Simulation summary

Formula  System  Method  Strain normal to the (110) plane [%]
CuAl2-type AgIn₂  -4.5% equibiaxial strain in (110)  DFT-r2SCAN  5.496